{"formula": "HOSeY", "sg": "P21/m, no. 11", "case": "-1.5% biaxial strain parallel to (001)", "xc": "HSE06", "lowest optical phonon at the zone centre (negative if imaginary) [cm⁻¹]": 94.37}
{"formula": "SeSnTe", "sg": "P-3m1, no. 164", "case": "+3% biaxial strain parallel to (0001), zero out-of-plane strain", "xc": "LDA", "remark": "doubtful", "density of states within about 0.2 eV of the Fermi level [states/eV per atom]": 0.592}
{"formula": "Mg2PbS4Sn", "sg": "P2/m, no. 10", "xc": "LDA", "calculated band gap [eV]": 0.52}
{"formula": "Mo3Se8W", "sg": "P-6m2, no. 187", "case": "-1.5% uniaxial deformation along [11-20]", "xc": "HSE06+D3(BJ)", "calculated band gap [eV]": 1.12}
{"formula": "Al2BN2P", "sg": "Imm2", "xc": "PBEsol0", "calculated smallest direct gap [eV]": 2.963}
{"formula": "CaCuO2", "sg": "Cmmm, no. 65", "xc": "PBEsol", "density of states within about 0.4 eV of the Fermi level [states/eV per atom]": 0.187}
{"formula": "HIrSSe", "sg": "R3m", "xc": "vdW-DF2", "formation energy [eV/atom]": -0.25}
{"formula": "CdPbSeTe", "sg": "P3m1, no. 156", "xc": "LDA", "mean electron effective mass [m_e]": 0.21}
{"formula": "Al5InP6", "sg": "C222, no. 21", "case": "lattice fixed to that of InAl5As6", "xc": "HSE06", "calculated band gap [eV]": 2.46}
{"formula": "Ge5Pb", "sg": "Imm2, no. 44", "xc": "OFR2", "volume [Å³/atom]": 25.3}
{"formula": "InGa5P3As3", "sg": "P3m1", "xc": "r2SCAN", "mean electron effective mass [m_e]": 0.15}
{"formula": "Pb3PtS7Te", "sg": "R3m, no. 160", "xc": "rev-vdW-DF2", "elastic constant C44 [GPa]": 1.30, "Poisson's ratio (Hill average)": 0.418}
{"formula": "BaBrPSr", "sg": "R3m, no. 160", "xc": "r2SCAN+D3(BJ)-ATM", "static dielectric constant": 11.7}
{"formula": "CaZn2O3", "sg": "P31m", "xc": "HSE06+BSE", "refractive index at 589 nm with excitons": 2.141}
{"formula": "Pt4S2Se5Te", "sg": "P3m1, no. 156", "case": "+1.5% biaxial strain parallel to (0001)", "xc": "HSE06+D3(BJ)", "density of states within about 0.4 eV of the Fermi level [states/eV per atom]": 0.205, "energy relative to the unstrained cell [meV/atom]": 5.630, "mean in-plane stress, positive in tension [GPa]": 3.241}
{"formula": "bismuth chromite", "sg": "R3c, no. 161", "xc": "HSE06", "calculated band gap [eV]": 3.46, "experiment": "BiCrO3 (C2/c): band gap 2.7 eV (approximate value)"}
{"formula": "CGe4Si", "sg": "P3m1, no. 156", "case": "+0.75% uniaxial deformation along [1-100]", "xc": "r2SCAN+SOC", "density of states within about 0.2 eV of the Fermi level [states/eV per atom]": 0.071, "energy relative to the unstrained cell [meV/atom]": 0.445, "uniaxial stress, positive in tension [GPa]": 1.051}
{"formula": "AuNiSn", "sg": "I4/mmm, no. 139", "case": "-0.75% uniaxial deformation along [100]", "xc": "r2SCAN", "remark": "without LO-TO splitting", "highest zone-center phonon frequency [cm-1]": 199}
{"formula": "1T-titanium ditelluride", "case": "[1-100]–[11-20] shear strain: +3%", "xc": "r2SCAN+D3(BJ)", "remark": "without LO-TO splitting", "highest zone-center phonon frequency [cm-1]": 274}
{"formula": "CrRh4", "sg": "I4/mmm", "xc": "HSE06", "remark": "without LO-TO splitting", "highest zone-center phonon frequency [cm-1]": 280}
{"formula": "CuGaLa", "sg": "Imm2, no. 44", "xc": "PET-OMat-S (machine-learned potential)", "shear modulus (Hill average) [GPa]": 25.92, "Young's modulus (Hill average) [GPa]": 67.85, "highest zone-centre vibration of the computed cell [cm⁻¹]": 173.3, "Poisson's ratio (Hill average)": 0.309, "longitudinal speed of sound in a polycrystal [km/s]": 3.671, "transverse speed of sound in a polycrystal [km/s]": 1.930}
{"formula": "GaO3Sc", "sg": "R32, no. 155", "xc": "PBEsol", "static dielectric constant": 18.7}
{"formula": "CaZnAl", "sg": "Imma", "xc": "PET-OMAD-S (machine-learned potential)", "volume [Å³/atom]": 19.9}
{"formula": "CrB-type zirconium monosilicide", "case": "+2% biaxial strain parallel to (010)", "xc": "PBEsol", "remark": "doubtful", "mean Fermi velocity [10⁵ m/s]": 4.261}